Computed values

r2SCAN meta-GGA predicts that Ca1 Ir1 Si1 (P4/nmm) has a density of 7.33 g/cm³, an energy relative to competing phases of 34 meV atom⁻¹, an energy of cohesion of 5.50 eV atom⁻¹ and a Fermi-level density of states of 0.47 per eV per atom.
r2SCAN meta-GGA predicts that As1 Cr4 Te15 V16 (Pm) has a K0 of 48 GPa.
r2SCAN meta-GGA gives C1 N2 Na2 (C2/m) a K0 of 48 GPa.
r2SCAN+U predicts that La2 Mn1 O4 (P4_2/ncm) has a K0 of 126 GPa.